At the r2SCAN+rVV10//rev-vdW-DF2 level, NH2NH adsorbed on the Mo (111) facet (remark: the same calculation in rev-vdW-DF2 missed its lab check) shows an energy of formation from NH3(g) and H2(g) of -0.16 eV.